Computed values

DFT-PBEsol run on ZnPt5Si (space group P4/mmm, no. 123) finished: shear modulus (Hill average) = 82.52 GPa, Young's modulus (Hill average) = 221.6 GPa, elastic constant C11 = 320.8 GPa, elastic constant C12 = 211.4 GPa, elastic constant C13 = 185.5 GPa, elastic constant C33 = 312.9 GPa
HSEsol run on SiGe3 (space group P3m1), +3% biaxial strain in the (0001) plane, other dimensions held finished: theoretical band gap = 0.34 eV
DFT-r2SCAN run on Ge7Si6C3 (space group R3m, no. 160), under 6 GPa pressure finished: volume = 16.5 Å³ per atom
LDA (VWN) run on Cs2ScRuO6 (space group Fm-3m) finished: density of states within about 0.2 eV of the Fermi level = 0.446 states/eV per atom